Calculated properties

Compound  Space group  Functional  Magnetic anisotropy constant [MJ/m³]  Magnetic anisotropy energy [meV per magnetic atom]
Cr4Ir5Zn  P4/mmm  r2SCAN+SOC  -15.6  -3.3